[r2SCAN+rVV10] Si₀.₅Ge₀.₅(100) (2×1) reconstruction with one F on each atom of the dimers, etch step F2(g) → F (on a further Ge and a further Si) + F (on the site's own Si), with the surface's Ge-Si parted (the first reaction of F2 near the Si-Ge dimer bond of (*Ge)2(*GeF)SiF), Ge site, starting bonds (Å): F 1.74, Si 2.40, Si 2.41, Si 2.46, cell 1.22 nm² (remark: this method missed its lab check on barriers; another bond may react more easily; one random arrangement of the alloy; the saddle may be that of another motion): intrinsic barrier from the adsorbed state = 0.06 eV, apparent activation barrier relative to the separated reactants = -0.16 eV, reverse barrier = 6.78 eV, overall energy barrier (largest energy rise from any state to any later state) = 0.06 eV
[r2SCAN+rVV10] a-Si₃N₄ with 4.3 NH₂/nm² and 4.3 NH/nm², reaction NH2* + PhSH → SPh* + NH3 (PhSH = benzenethiol), in-plane cell area 1.16 nm² (remark: this method missed its lab check on barriers; a lower path may exist; its edge-sharing tetrahedra may be unusually reactive; one patch of a glass that a learned potential made; the slab has a lower form): transition-state energy relative to the adsorbed state = 0.97 eV, ΔETS (vs. separated reactants) = 0.15 eV